PBEsol (partly with r2SCAN force constants) + T-matrix and Boltzmann transport run on 4H-SiC [P63mc], Be on C's site, 4H polytype, quasi-cubic (k) C site, charge -2, no free-carrier scattering, 1e20 defects/cm³, averaged over directions (remark: the same calculation in r2SCAN missed its lab check on dopants that give free carriers; the defect's scattering is probably a little low; the change in the bonds probably reaches beyond the atoms calculated) finished: phonon thermal conductivity degradation (T = 300 K) = 41 %, Δ(1/κ) at 300 K = 1.6 m K/kW